Computed values

| Formula | Case | Theory | Remark | Electronic reaction energy ΔE_r [eV] | Gibbs reaction energy at 200 °C, all gases at 1 bar each [eV] | Gibbs reaction energy at 300 °C, all gases at 1 bar each [eV] | Gibbs reaction energy at 400 °C, all gases at 1 bar each [eV] |
|---|---|---|---|---|---|---|---|
| reaction Co(iPr-amd)2(g) → Co(s) + HiPr-amd(g) + CH3CCH(g) + 2 CH3CN(g) + 1/2 C2H4(g) + 2 H2(g) | HiPr-amd: N,N'-diisopropylacetamidine, iPr-amd: N,N'-diisopropylacetamidinate | optB88-vdW//rev-vdW-DF2 | this method missed its lab check, putting depositions too far uphill | 4.27 | -0.68 | -1.56 | -2.44 |
| reaction MoI4(g) + 3 SiH3CH3(g) → MoSi2(s) + SiI4(g) + 9/2 H2(g) + 3 CH3(g) | - | rev-vdW-DF2 | this method missed its lab check, putting depositions too far uphill | 3.11 | 0.30 | -0.19 | -0.69 |
| heterogeneous reaction Ir(CH₂CHCH₂)₃(gas) + 9 O₂(gas) → Ir(solid) + 9 CO₂(gas) + 15/2 H₂(gas) | - | rev-vdW-DF2 | this method missed its lab check, putting depositions too far uphill | -36.57 | -41.08 | -41.80 | -42.55 |
| reaction Ni(acac)2(g) + 5 AlH(CH3)2(g) → NiAl3(s) + 2 AlH2(acac)(g) + 2/7 CH2CCHCCH(g) + 29/14 H2(g) + 60/7 CH3(g) | acac: acetylacetonate | rev-vdW-DF2 | this method missed its lab check, putting depositions too far uphill | 10.46 | 5.67 | 4.86 | 4.06 |
| the reaction NbBr5(g) + 2 SiCl4(g) + 13/2 H2(g) → NbSi2(s) + 5 HBr(g) + 8 HCl(g) | - | r2SCAN+rVV10//rev-vdW-DF2 | this method missed its lab check, putting depositions too far uphill | 8.50 | 5.77 | 5.22 | 4.67 |
| reaction MoF6(g) + 3 chd(g) → Mo(s) + 3 C6H6(g) + 6 HF(g) | chd: 1,3-cyclohexadiene | RPBE//rev-vdW-DF2 | this method missed its lab check, putting depositions too far uphill | 0.35 | -3.06 | -3.72 | -4.39 |
| reaction Rh(MeCp)(chd)(g) → Rh(s) + cyclo[C(CH2)CHCHCHCH](g) + C6H6(g) + 3/2 H2(g) | chd: 1,3-cyclohexadiene | r2SCAN+rVV10//rev-vdW-DF2 | this method missed its lab check, putting depositions too far uphill | 1.43 | -0.63 | -0.98 | -1.34 |
| reaction of Co(CO)₄(g) with Si₂H₆(g) to give CoSi₂(s), 4 CO(g) and 3 H₂(g) | - | rev-vdW-DF2 | this method missed its lab check, putting depositions too far uphill | 0.46 | -2.59 | -3.16 | -3.74 |
| the reaction CoH(PF3)4(g) + SiH4(g) → CoSi(s) + 4 PF3(g) + 5/2 H2(g) | - | RPBE//rev-vdW-DF2 | this method missed its lab check, putting depositions too far uphill | 0.33 | -3.09 | -3.73 | -4.36 |
| reaction Ni(CH2CHCH2)Cp(g) + AlI3(g) → NiAl(s) + 8/5 CpH(g) + 13/10 I2(g) + 2/5 HI(g) | - | RPBE//rev-vdW-DF2 | this method missed its lab check, putting depositions too far uphill | 1.27 | 0.45 | 0.30 | 0.15 |
| reaction Ru(Me-amd)2(CO)2(g) → Ru(s) + 2 C2H4(g) + 4 HCN(g) + 2 CO(g) + 3 H2(g) | Me-amd: N,N'-dimethylacetamidinate | r2SCAN+rVV10//rev-vdW-DF2 | this method missed its lab check, putting depositions too far uphill | 10.79 | 2.69 | 1.27 | -0.16 |
| the reaction Ru(EtCp)2(g) + SiH4(g) → RuSi(s) + 2 cyclo[C(CHCH3)CHCHCHCH](g) + 3 H2(g) | - | optB88-vdW//rev-vdW-DF2 | this method missed its lab check, putting depositions too far uphill | 1.17 | -1.29 | -1.73 | -2.17 |